Relaxed structures from a DFT study of MoO2(acac)2 adsorbed on Mo(110) precovered with 5.7 CH3 per nm²

They can include metastable forms and reference structures, such as a clean host or a free molecule. Learned potentials proposed many of the starting structures, and made any amorphous part.

A slab (C20H44Mo101O6), relaxed in rev-vdW-DF2 with the first 50 atoms held:
171
Lattice="13.6343 0 0 -4.5448 12.8545 0 0 0 25" pbc="T T F"
Mo 0 0 6
Mo 2.727 0 6
Mo 5.454 0 6
Mo 8.181 0 6
Mo 10.907 0 6
Mo -0.909 2.571 6
Mo 1.818 2.571 6
Mo 4.545 2.571 6
Mo 7.272 2.571 6
Mo 9.998 2.571 6
Mo -1.818 5.142 6
Mo 0.909 5.142 6
Mo 3.636 5.142 6
Mo 6.363 5.142 6
Mo 9.089 5.142 6
Mo -2.727 7.713 6
Mo 0 7.713 6
Mo 2.727 7.713 6
Mo 5.454 7.713 6
Mo 8.181 7.713 6
Mo -3.636 10.284 6
Mo -0.909 10.284 6
Mo 1.818 10.284 6
Mo 4.545 10.284 6
Mo 7.272 10.284 6
Mo 0.909 1.286 8.226
Mo 3.636 1.286 8.226
Mo 6.363 1.286 8.226
Mo 9.089 1.286 8.226
Mo 11.816 1.286 8.226
Mo 0 3.856 8.226
Mo 2.727 3.856 8.226
Mo 5.454 3.856 8.226
Mo 8.181 3.856 8.226
Mo 10.907 3.856 8.226
Mo -0.909 6.427 8.226
Mo 1.818 6.427 8.226
Mo 4.545 6.427 8.226
Mo 7.272 6.427 8.226
Mo 9.999 6.427 8.226
Mo -1.818 8.998 8.226
Mo 0.909 8.998 8.226
Mo 3.636 8.998 8.226
Mo 6.363 8.998 8.226
Mo 9.089 8.998 8.226
Mo -2.727 11.569 8.226
Mo 0 11.569 8.226
Mo 2.727 11.569 8.226
Mo 5.454 11.569 8.226
Mo 8.181 11.569 8.226
Mo 5.481 0.001 10.436
Mo 8.181 0 10.438
Mo 4.539 2.589 10.449
Mo 9.989 2.58 10.404
Mo 0.919 5.144 10.43
Mo 9.107 5.132 10.446
Mo 11.797 5.152 10.45
Mo 0.006 7.707 10.443
Mo 2.754 7.678 10.442
Mo 8.189 7.695 10.444
Mo -0.919 10.291 10.444
Mo 1.819 10.267 10.45
Mo 9.984 10.291 10.449
Mo 2.725 0.007 10.451
Mo 1.827 2.57 10.477
Mo 7.261 2.589 10.465
Mo 12.723 2.559 10.477
Mo 3.663 5.115 10.506
Mo 6.362 5.156 10.472
Mo 5.461 7.709 10.456
Mo 10.911 7.696 10.452
Mo 4.529 10.286 10.452
Mo 7.289 10.29 10.459
Mo -4.529 12.846 10.512
Mo 6.374 12.833 10.457
Mo 3.692 1.129 12.561
Mo 6.347 1.235 12.562
Mo 9.071 1.247 12.593
Mo 11.723 1.354 12.599
Mo 8.139 3.841 12.588
Mo -0.026 3.936 12.568
Mo 10.038 6.43 12.649
Mo 1.855 6.462 12.59
Mo 7.278 6.461 12.56
Mo -1.733 9.015 12.563
Mo 0.93 8.953 12.575
Mo 6.356 8.961 12.566
Mo 3.632 9.072 12.592
Mo 9.179 9.057 12.566
Mo 0.053 11.45 12.585
Mo 5.521 11.562 12.582
Mo 2.757 3.765 12.701
Mo 10.851 3.836 12.694
Mo -0.881 6.384 12.735
Mo 4.491 6.449 12.74
Mo -2.77 11.593 12.702
Mo 0.944 1.264 12.785
Mo 5.439 3.824 12.786
Mo 2.766 11.525 12.752
Mo 8.139 11.571 12.861
O 12.967 0.709 14.049
O 1.132 3.053 13.973
C 2.425 0.352 14.384
C 7.562 0.611 14.378
C 6.3 7.363 14.419
C -0.252 9.778 14.362
H 9.212 6.678 14.493
C 9.471 10.496 14.457
H 3.458 0.778 14.602
C 7.026 3.923 14.63
C 11.225 5.572 14.557
H 1.938 6.467 14.643
C 3.073 6.576 14.611
C 3.237 10.246 14.648
C 6.569 11.402 14.648
H 8.523 1.11 14.709
C 4.14 3.52 14.694
H 8.149 3.803 14.726
O 11.144 4.16 14.69
H 6.298 8.442 14.732
H 3.678 9.208 14.698
H -1.258 9.404 14.71
H 9.335 9.384 14.661
H -3.094 10.662 14.735
H 5.517 11.787 14.73
Mo -0.786 2.728 14.847
H -0.16 10.826 14.759
H 6.75 1.21 14.854
H 3.055 3.546 14.941
H 5.369 6.947 14.861
H 0.486 9.178 14.942
H -2.056 12.217 14.881
H 2.994 12.497 14.907
H 1.747 0.945 15.028
C -1.129 6.188 15.025
H 7.131 6.912 15
H 4.499 2.558 15.092
H 6.644 3.088 15.232
H 6.79 4.851 15.169
H 3.405 5.735 15.232
C 10.005 6.226 15.196
H -1.222 7.263 15.221
H 3.227 7.498 15.191
H 2.296 10.18 15.219
H 6.607 10.451 15.205
H 7.14 12.162 15.2
H 4.58 4.323 15.303
H 3.964 10.802 15.259
H 8.899 10.988 15.26
H 9.444 5.468 15.764
H 10.286 7.064 15.848
O 11.281 2.062 16.027
C -0.304 5.533 15.964
O -0.24 4.262 16.11
O 0.456 1.752 16.222
H 0.632 7.377 16.619
H 9.446 0.182 16.879
C 0.516 6.334 16.94
C 11.289 1.256 17.024
H 1.505 5.874 17.074
C 0.122 1.021 17.229
H -2.641 12.694 17.361
C 12.448 0.721 17.616
C 9.931 0.898 17.564
H 9.296 1.795 17.596
H 0.009 6.325 17.919
C 1.287 0.479 18.013
H 1.928 1.312 18.338
H 12.316 0.075 18.484
H 9.987 0.441 18.559
H -3.577 12.755 18.887

A slab (C20H44Mo101O6), relaxed in rev-vdW-DF2 with the first 50 atoms held:
171
Lattice="13.6343 0 0 -4.5448 12.8545 0 0 0 25" pbc="T T F"
Mo 0 0 6
Mo 2.727 0 6
Mo 5.454 0 6
Mo 8.181 0 6
Mo 10.907 0 6
Mo -0.909 2.571 6
Mo 1.818 2.571 6
Mo 4.545 2.571 6
Mo 7.272 2.571 6
Mo 9.998 2.571 6
Mo -1.818 5.142 6
Mo 0.909 5.142 6
Mo 3.636 5.142 6
Mo 6.363 5.142 6
Mo 9.089 5.142 6
Mo -2.727 7.713 6
Mo 0 7.713 6
Mo 2.727 7.713 6
Mo 5.454 7.713 6
Mo 8.181 7.713 6
Mo -3.636 10.284 6
Mo -0.909 10.284 6
Mo 1.818 10.284 6
Mo 4.545 10.284 6
Mo 7.272 10.284 6
Mo 0.909 1.286 8.226
Mo 3.636 1.286 8.226
Mo 6.363 1.286 8.226
Mo 9.089 1.286 8.226
Mo 11.816 1.286 8.226
Mo 0 3.856 8.226
Mo 2.727 3.856 8.226
Mo 5.454 3.856 8.226
Mo 8.181 3.856 8.226
Mo 10.907 3.856 8.226
Mo -0.909 6.427 8.226
Mo 1.818 6.427 8.226
Mo 4.545 6.427 8.226
Mo 7.272 6.427 8.226
Mo 9.999 6.427 8.226
Mo -1.818 8.998 8.226
Mo 0.909 8.998 8.226
Mo 3.636 8.998 8.226
Mo 6.363 8.998 8.226
Mo 9.089 8.998 8.226
Mo -2.727 11.569 8.226
Mo 0 11.569 8.226
Mo 2.727 11.569 8.226
Mo 5.454 11.569 8.226
Mo 8.181 11.569 8.226
Mo 5.481 0.001 10.436
Mo 8.181 0 10.438
Mo 4.539 2.589 10.449
Mo 9.989 2.58 10.405
Mo 0.919 5.144 10.43
Mo 9.108 5.132 10.446
Mo 11.797 5.153 10.45
Mo 0.006 7.707 10.443
Mo 2.754 7.678 10.442
Mo 8.189 7.695 10.444
Mo -0.919 10.291 10.444
Mo 1.819 10.267 10.45
Mo 9.984 10.291 10.449
Mo 2.725 0.007 10.451
Mo 1.827 2.57 10.477
Mo 7.261 2.589 10.465
Mo 12.723 2.559 10.477
Mo 3.663 5.115 10.506
Mo 6.362 5.156 10.472
Mo 5.461 7.709 10.456
Mo 10.911 7.695 10.452
Mo 4.529 10.286 10.452
Mo 7.289 10.29 10.459
Mo -4.529 12.846 10.512
Mo 6.374 12.833 10.457
Mo 3.693 1.129 12.56
Mo 6.348 1.235 12.562
Mo 9.071 1.247 12.593
Mo 11.723 1.354 12.6
Mo 8.139 3.841 12.588
Mo -0.026 3.937 12.568
Mo 10.038 6.43 12.649
Mo 1.855 6.462 12.59
Mo 7.279 6.461 12.56
Mo -1.733 9.015 12.563
Mo 0.93 8.953 12.575
Mo 6.356 8.961 12.566
Mo 3.632 9.072 12.592
Mo 9.179 9.057 12.566
Mo 0.053 11.45 12.585
Mo 5.521 11.562 12.582
Mo 2.757 3.765 12.701
Mo 10.852 3.836 12.695
Mo -0.881 6.384 12.736
Mo 4.491 6.449 12.74
Mo -2.769 11.593 12.701
Mo 0.943 1.265 12.785
Mo 5.439 3.824 12.786
Mo 2.766 11.525 12.752
Mo 8.139 11.571 12.861
O 1.134 3.055 13.972
O 12.967 0.709 14.051
C 2.426 0.35 14.384
C 7.563 0.611 14.378
C 6.3 7.363 14.419
C -0.252 9.777 14.362
H 9.212 6.678 14.493
C 9.471 10.496 14.457
H 3.459 0.777 14.601
C 7.026 3.922 14.63
C 11.225 5.57 14.557
H 1.938 6.466 14.643
C 3.073 6.576 14.611
C 3.236 10.246 14.648
C 6.569 11.401 14.649
H 8.524 1.111 14.709
C 4.141 3.519 14.693
H 8.149 3.801 14.726
O 11.145 4.158 14.69
H 6.298 8.442 14.732
H 3.675 9.207 14.698
H -1.258 9.404 14.71
H 9.335 9.383 14.661
H -3.093 10.661 14.734
H 5.517 11.786 14.73
Mo -0.783 2.729 14.847
H -0.16 10.826 14.759
H 6.751 1.209 14.854
H 3.055 3.546 14.941
H 5.369 6.947 14.861
H 0.486 9.178 14.942
H -2.056 12.217 14.883
H 2.996 12.497 14.907
H 1.748 0.946 15.026
C -1.131 6.189 15.025
H 7.131 6.912 15
H 4.498 2.558 15.092
H 6.644 3.088 15.232
H 6.79 4.851 15.169
H 3.405 5.734 15.232
C 10.003 6.223 15.196
H -1.226 7.263 15.221
H 3.227 7.497 15.191
H 2.295 10.182 15.218
H 6.607 10.451 15.205
H 7.141 12.162 15.2
H 4.581 4.322 15.303
H 3.964 10.8 15.259
H 8.899 10.988 15.261
H 9.441 5.465 15.761
H 10.284 7.059 15.851
O 11.288 2.06 16.031
C -0.305 5.535 15.964
O -0.238 4.264 16.109
O 0.465 1.759 16.22
H 0.626 7.381 16.621
H 9.447 0.203 16.87
C 0.514 6.337 16.94
C 11.302 1.254 17.029
H 1.505 5.88 17.072
C 0.137 1.033 17.232
H -2.591 12.76 17.369
C 12.464 0.726 17.621
C 9.946 0.892 17.571
H 9.321 1.793 17.639
H 0.009 6.324 17.92
C 1.306 0.511 18.023
H 1.914 1.359 18.375
H 12.337 0.084 18.491
H 10.008 0.404 18.552
H -3.553 12.761 18.882

A slab (C20H44Mo101O6), relaxed in rev-vdW-DF2 with the first 50 atoms held:
171
Lattice="13.6343 0 0 -4.5448 12.8545 0 0 0 25" pbc="T T F"
Mo 0 0 6
Mo 2.727 0 6
Mo 5.454 0 6
Mo 8.181 0 6
Mo 10.907 0 6
Mo -0.909 2.571 6
Mo 1.818 2.571 6
Mo 4.545 2.571 6
Mo 7.272 2.571 6
Mo 9.998 2.571 6
Mo -1.818 5.142 6
Mo 0.909 5.142 6
Mo 3.636 5.142 6
Mo 6.363 5.142 6
Mo 9.089 5.142 6
Mo -2.727 7.713 6
Mo 0 7.713 6
Mo 2.727 7.713 6
Mo 5.454 7.713 6
Mo 8.181 7.713 6
Mo -3.636 10.284 6
Mo -0.909 10.284 6
Mo 1.818 10.284 6
Mo 4.545 10.284 6
Mo 7.272 10.284 6
Mo 0.909 1.286 8.226
Mo 3.636 1.286 8.226
Mo 6.363 1.286 8.226
Mo 9.089 1.286 8.226
Mo 11.816 1.286 8.226
Mo 0 3.856 8.226
Mo 2.727 3.856 8.226
Mo 5.454 3.856 8.226
Mo 8.181 3.856 8.226
Mo 10.907 3.856 8.226
Mo -0.909 6.427 8.226
Mo 1.818 6.427 8.226
Mo 4.545 6.427 8.226
Mo 7.272 6.427 8.226
Mo 9.999 6.427 8.226
Mo -1.818 8.998 8.226
Mo 0.909 8.998 8.226
Mo 3.636 8.998 8.226
Mo 6.363 8.998 8.226
Mo 9.089 8.998 8.226
Mo -2.727 11.569 8.226
Mo 0 11.569 8.226
Mo 2.727 11.569 8.226
Mo 5.454 11.569 8.226
Mo 8.181 11.569 8.226
Mo 5.481 0 10.437
Mo 10.001 2.573 10.405
Mo 9.108 5.129 10.446
Mo 0.916 5.168 10.42
Mo -2.716 7.694 10.44
Mo 2.755 7.681 10.448
Mo 5.456 7.706 10.445
Mo 8.181 7.685 10.426
Mo -0.923 10.3 10.443
Mo 4.525 10.285 10.445
Mo 9.995 10.277 10.418
Mo 3.643 12.852 10.439
Mo 2.726 0.005 10.461
Mo 1.817 2.574 10.496
Mo 4.533 2.574 10.459
Mo 7.268 2.585 10.465
Mo 12.726 2.557 10.485
Mo 3.655 5.114 10.492
Mo 6.351 5.148 10.471
Mo 11.793 5.15 10.452
Mo 0.006 7.716 10.453
Mo 1.816 10.277 10.459
Mo 7.282 10.294 10.458
Mo -4.527 12.846 10.55
Mo 6.372 12.839 10.466
Mo 7.273 6.461 12.545
Mo 9.176 9.004 12.517
Mo -1.731 9.063 12.545
Mo 3.764 1.243 12.585
Mo 6.409 1.232 12.56
Mo 9.099 1.252 12.601
Mo 8.169 3.836 12.586
Mo -0.032 3.99 12.571
Mo 1.861 6.46 12.597
Mo 10.031 6.452 12.636
Mo 6.31 8.926 12.558
Mo 0.925 8.973 12.568
Mo 3.628 9.065 12.596
Mo 0.001 11.545 12.583
Mo 5.541 11.559 12.605
Mo 11.755 1.401 12.652
Mo 2.708 3.742 12.676
Mo 10.868 3.839 12.728
Mo 5.505 3.855 12.742
Mo -0.879 6.42 12.737
Mo 4.483 6.406 12.746
Mo 8.128 11.447 12.732
Mo 2.786 11.52 12.739
Mo 0.906 1.219 12.835
Mo -2.824 11.664 12.798
O 1.096 3.119 13.987
O 12.963 1.105 14.22
C -0.255 9.86 14.329
C 7.592 0.612 14.389
C 3.907 2.841 14.416
C 6.294 7.376 14.41
C 9.457 10.343 14.402
H 9.14 6.714 14.457
C 6.975 3.961 14.621
C 11.212 5.752 14.565
C 3.118 6.34 14.626
H 9.316 9.23 14.592
C 3.25 10.229 14.647
C 6.627 11.536 14.63
C 1.86 0.03 14.726
H 8.555 1.114 14.713
H 4.049 1.75 14.676
H 8.111 4.004 14.682
O 11.158 4.343 14.712
H 1.987 6.235 14.673
H 6.275 8.461 14.714
H 3.494 9.128 14.719
H -1.247 9.503 14.718
H -3.126 10.522 14.731
H -0.144 10.916 14.71
H 4.833 3.315 14.807
H 5.626 12.017 14.784
H 1.9 1.121 14.914
H 6.785 1.194 14.889
Mo -0.8 3.018 14.925
H 5.37 6.95 14.854
H 0.501 9.267 14.894
H 3.046 12.486 14.898
C -1.17 6.42 15.031
H 7.129 6.941 14.996
H 3.104 3.189 15.092
H 7.314 12.275 15.073
H -1.691 12.531 15.056
H 6.655 4.864 15.162
H 3.463 5.441 15.163
C 9.965 6.372 15.182
H -1.307 7.493 15.191
H 2.313 10.318 15.223
H 6.645 10.607 15.225
H 4.06 10.697 15.226
H 8.841 10.83 15.173
H 6.748 3.093 15.259
H 3.308 7.217 15.267
H -3.467 12.521 15.408
H 9.462 5.618 15.806
H 10.198 7.267 15.775
C -0.308 5.83 15.976
O 11.284 2.314 16.124
O -0.188 4.567 16.146
O 0.48 2.128 16.355
H 0.623 7.711 16.527
H 9.555 0.326 16.887
C 0.492 6.692 16.916
C 11.328 1.496 17.113
H 1.473 6.238 17.108
C 0.165 1.426 17.379
H 2.068 0.477 17.609
C 9.983 1.039 17.611
C 12.5 1.043 17.738
H 9.296 1.895 17.667
H -0.041 6.758 17.88
C 1.336 1.012 18.232
H 12.387 0.4 18.61
H 10.046 0.545 18.589
H 1.837 1.915 18.615
H 1.036 0.379 19.076

A slab (C20H44Mo101O6), relaxed in rev-vdW-DF2 with the first 50 atoms held:
171
Lattice="13.6343 0 0 -4.5448 12.8545 0 0 0 25" pbc="T T F"
Mo 0 0 6
Mo 2.727 0 6
Mo 5.454 0 6
Mo 8.181 0 6
Mo 10.907 0 6
Mo -0.909 2.571 6
Mo 1.818 2.571 6
Mo 4.545 2.571 6
Mo 7.272 2.571 6
Mo 9.998 2.571 6
Mo -1.818 5.142 6
Mo 0.909 5.142 6
Mo 3.636 5.142 6
Mo 6.363 5.142 6
Mo 9.089 5.142 6
Mo -2.727 7.713 6
Mo 0 7.713 6
Mo 2.727 7.713 6
Mo 5.454 7.713 6
Mo 8.181 7.713 6
Mo -3.636 10.284 6
Mo -0.909 10.284 6
Mo 1.818 10.284 6
Mo 4.545 10.284 6
Mo 7.272 10.284 6
Mo 0.909 1.286 8.226
Mo 3.636 1.286 8.226
Mo 6.363 1.286 8.226
Mo 9.089 1.286 8.226
Mo 11.816 1.286 8.226
Mo 0 3.856 8.226
Mo 2.727 3.856 8.226
Mo 5.454 3.856 8.226
Mo 8.181 3.856 8.226
Mo 10.907 3.856 8.226
Mo -0.909 6.427 8.226
Mo 1.818 6.427 8.226
Mo 4.545 6.427 8.226
Mo 7.272 6.427 8.226
Mo 9.999 6.427 8.226
Mo -1.818 8.998 8.226
Mo 0.909 8.998 8.226
Mo 3.636 8.998 8.226
Mo 6.363 8.998 8.226
Mo 9.089 8.998 8.226
Mo -2.727 11.569 8.226
Mo 0 11.569 8.226
Mo 2.727 11.569 8.226
Mo 5.454 11.569 8.226
Mo 8.181 11.569 8.226
Mo 4.552 2.598 10.439
Mo 9.963 2.583 10.43
Mo 0.913 5.147 10.426
Mo 11.788 5.156 10.443
Mo 0.01 7.714 10.444
Mo 2.742 7.704 10.433
Mo 8.177 7.722 10.447
Mo -0.915 10.285 10.445
Mo -1.829 12.843 10.434
Mo 6.369 12.844 10.417
Mo 0.912 12.853 10.433
Mo 1.816 2.561 10.472
Mo 7.276 2.586 10.457
Mo 12.72 2.565 10.477
Mo 3.652 5.125 10.462
Mo 6.394 5.14 10.451
Mo 9.093 5.151 10.478
Mo 5.451 7.71 10.459
Mo 10.908 7.692 10.455
Mo 1.835 10.276 10.497
Mo 4.563 10.269 10.466
Mo 7.287 10.29 10.454
Mo 9.985 10.277 10.456
Mo -4.54 12.842 10.514
Mo 3.638 12.832 10.45
Mo 3.597 1.166 12.491
Mo 6.292 1.197 12.536
Mo -0.017 3.935 12.55
Mo 9.107 1.304 12.597
Mo 11.692 1.341 12.588
Mo 4.533 6.419 12.561
Mo 7.238 6.386 12.586
Mo 10.067 6.44 12.65
Mo 1.857 6.482 12.576
Mo -1.748 9.027 12.568
Mo 0.927 8.962 12.606
Mo 9.175 9.074 12.578
Mo 5.464 11.517 12.582
Mo 2.747 3.811 12.697
Mo 5.34 3.796 12.697
Mo 8.123 3.811 12.709
Mo 10.884 3.869 12.681
Mo -0.857 6.381 12.722
Mo 6.444 8.938 12.72
Mo 3.661 9.002 12.695
Mo 0.095 11.458 12.688
Mo 2.764 11.542 12.704
Mo -2.694 11.624 12.68
Mo 8.189 11.644 12.724
Mo 0.871 1.332 12.873
O 12.864 0.568 14.037
O 1.152 3.112 13.996
C 2.449 0.389 14.355
C 3.323 7.121 14.378
C -0.328 9.665 14.404
C 9.379 10.595 14.418
C 4.144 10.737 14.406
C 1.488 12.621 14.418
C 7.198 4.967 14.519
H 3.421 0.933 14.573
H 6.011 0.889 14.602
C 8.501 2.373 14.562
C 11.322 5.558 14.56
H 9.277 6.588 14.566
H 5.183 11.188 14.603
H 8.931 1.328 14.68
C 4.13 3.712 14.691
O 11.185 4.148 14.689
H 6.971 6.065 14.668
H 2.361 6.597 14.665
H -1.326 9.19 14.672
H 9.297 9.499 14.678
H 4.321 9.673 14.705
Mo -0.753 2.61 14.828
H 0.475 12.326 14.781
H 4.126 6.549 14.896
H 3.257 8.091 14.909
C 6.694 8.675 14.938
H 0.45 8.997 14.861
H -3.3 10.893 14.893
H -1.966 12.262 14.86
H 1.715 0.93 14.989
H 3.093 3.421 14.959
H 6.327 4.475 14.974
C -1.003 6.114 15.011
H -0.313 10.592 15.005
H 8.582 11.086 15.02
H 7.533 2.325 15.086
H 4.74 2.882 15.096
H 9.208 2.981 15.143
H 8.043 4.769 15.192
C 10.159 6.286 15.226
H -1.033 7.188 15.223
H 3.553 11.147 15.239
H 2.172 12.252 15.197
H 4.337 4.617 15.281
H 7.606 8.179 15.307
H 5.838 8.139 15.385
H 6.708 9.699 15.357
H 10.49 7.213 15.712
C -0.172 5.412 15.909
O 11.321 1.936 15.996
H 9.702 5.617 15.973
O -0.194 4.146 16.096
O 0.468 1.61 16.195
H 0.864 7.222 16.524
H 4.917 12.802 16.529
C 11.303 0.978 16.85
H 1.768 5.689 16.788
C 0.776 6.165 16.806
C 0.125 0.736 17.082
H -2.664 12.364 17.164
C 9.938 0.554 17.319
C 12.449 0.351 17.369
H 9.301 1.435 17.476
C 1.275 0.133 17.843
H 0.405 6.104 17.842
H 7.758 12.44 18.131
H 1.931 0.934 18.211
H 5.44 12.807 18.234
H -3.608 12.37 18.683

A slab (C20H44Mo101O6), relaxed in rev-vdW-DF2 with the first 50 atoms held:
171
Lattice="13.6343 0 0 -4.5448 12.8545 0 0 0 25" pbc="T T F"
Mo 0 0 6
Mo 2.727 0 6
Mo 5.454 0 6
Mo 8.181 0 6
Mo 10.907 0 6
Mo -0.909 2.571 6
Mo 1.818 2.571 6
Mo 4.545 2.571 6
Mo 7.272 2.571 6
Mo 9.998 2.571 6
Mo -1.818 5.142 6
Mo 0.909 5.142 6
Mo 3.636 5.142 6
Mo 6.363 5.142 6
Mo 9.089 5.142 6
Mo -2.727 7.713 6
Mo 0 7.713 6
Mo 2.727 7.713 6
Mo 5.454 7.713 6
Mo 8.181 7.713 6
Mo -3.636 10.284 6
Mo -0.909 10.284 6
Mo 1.818 10.284 6
Mo 4.545 10.284 6
Mo 7.272 10.284 6
Mo 0.909 1.286 8.226
Mo 3.636 1.286 8.226
Mo 6.363 1.286 8.226
Mo 9.089 1.286 8.226
Mo 11.816 1.286 8.226
Mo 0 3.856 8.226
Mo 2.727 3.856 8.226
Mo 5.454 3.856 8.226
Mo 8.181 3.856 8.226
Mo 10.907 3.856 8.226
Mo -0.909 6.427 8.226
Mo 1.818 6.427 8.226
Mo 4.545 6.427 8.226
Mo 7.272 6.427 8.226
Mo 9.999 6.427 8.226
Mo -1.818 8.998 8.226
Mo 0.909 8.998 8.226
Mo 3.636 8.998 8.226
Mo 6.363 8.998 8.226
Mo 9.089 8.998 8.226
Mo -2.727 11.569 8.226
Mo 0 11.569 8.226
Mo 2.727 11.569 8.226
Mo 5.454 11.569 8.226
Mo 8.181 11.569 8.226
Mo 1.835 2.546 10.431
Mo 4.551 2.581 10.428
Mo 7.275 2.573 10.438
Mo 10.005 2.585 10.44
Mo 8.198 7.685 10.425
Mo -0.917 10.321 10.448
Mo 7.245 10.269 10.421
Mo 10.003 10.253 10.434
Mo 3.633 12.848 10.433
Mo 2.715 0.005 10.469
Mo 10.907 0.024 10.461
Mo 12.72 2.579 10.462
Mo 0.892 5.145 10.469
Mo 6.346 5.15 10.456
Mo -1.81 5.153 10.453
Mo 3.6 5.15 10.453
Mo 9.095 5.159 10.464
Mo -2.693 7.7 10.452
Mo 0.022 7.715 10.468
Mo 2.722 7.716 10.464
Mo 5.448 7.703 10.475
Mo 1.82 10.276 10.458
Mo 4.517 10.31 10.463
Mo -4.539 12.842 10.489
Mo 0.921 12.846 10.46
Mo 9.092 1.335 12.547
Mo -0.023 3.806 12.546
Mo 6.394 9.017 12.526
Mo 8.185 11.541 12.539
Mo 3.601 1.312 12.646
Mo 6.371 1.332 12.601
Mo 2.744 3.878 12.602
Mo 5.435 3.855 12.585
Mo 8.1 3.862 12.569
Mo 4.637 6.444 12.619
Mo 9.904 6.417 12.61
Mo -1.747 8.89 12.608
Mo 0.928 9.021 12.566
Mo 9.108 9.005 12.594
Mo 3.622 9.056 12.644
Mo -0.003 11.568 12.603
Mo 0.852 1.317 12.708
Mo 10.874 3.816 12.683
Mo -0.926 6.419 12.735
Mo 1.855 6.378 12.739
Mo 5.411 11.606 12.676
Mo 11.814 1.286 12.753
Mo 7.267 6.477 12.796
Mo -2.656 11.475 12.767
Mo 2.717 11.678 12.78
O 9.46 10.573 13.927
O 7.016 12.467 13.949
C 10.377 2.129 14.409
C 6.614 2.994 14.367
C -1.066 4.589 14.405
C 1.971 8.283 14.409
C 5.32 9.879 14.365
H 9.448 1.517 14.647
C 2.357 5.074 14.619
C -1.494 7.708 14.635
H -0.253 12.211 14.628
C -1.38 12.294 14.581
C 2.78 0.928 14.698
O 1.354 1.096 14.683
H 6.597 1.934 14.742
H 7.602 3.399 14.726
H 2.605 3.966 14.669
H 9.805 6.128 14.735
C 8.712 6.387 14.658
C 5.806 6.541 14.668
H -1.859 8.78 14.705
H 10.126 3.152 14.78
H -0.334 3.815 14.765
H -0.719 5.551 14.838
H 4.711 6.801 14.75
H 1.792 7.268 14.828
H 1.139 8.921 14.805
H 6.272 9.436 14.755
H 5.322 10.914 14.79
H 11.628 4.371 14.944
H 2.875 8.647 14.931
H 4.501 9.371 14.907
Mo 9.038 12.388 14.855
H 5.839 3.515 14.97
C 2.555 11.859 15.002
H 11.141 1.727 15.096
H 1.43 5.127 15.213
H 3.168 5.531 15.207
H 8.247 5.555 15.211
H -2.266 7.165 15.199
H 8.574 7.317 15.236
H 6.278 7.378 15.203
H -0.57 7.706 15.236
H 5.952 5.629 15.266
H 2.424 10.855 15.444
H 3.492 12.286 15.404
H 1.735 12.488 15.389
C -1.9 11.496 15.673
H -0.133 10.279 15.912
H 4.423 1.459 16.01
C 3.329 1.57 15.965
H 3.093 2.642 16.011
O 7.946 11.03 16.015
O -3.091 11.662 16.103
O 12.95 0.956 16.23
C -1.012 10.601 16.484
H 2.887 1.098 16.864
H -1.565 9.732 16.866
H 5.925 9.606 17.149
C 7.328 11.222 17.123
C 12.227 0.822 17.287
H 11.516 2.839 17.404
H -0.655 11.186 17.351
C 7.146 12.467 17.745
H 7.534 9.191 17.762
C 6.766 9.978 17.757
C 12.004 2.097 18.055
H -0.657 2.52 18.348
H 6.582 12.487 18.676
H 6.41 10.156 18.779
H 11.389 1.942 18.949
